Simulation summary

* SrAlSiH (P3m1), (11$\bar{2}$0) facet, 16.8 Å film: HLE17 conduction band minimum below the vacuum level 3.7 eV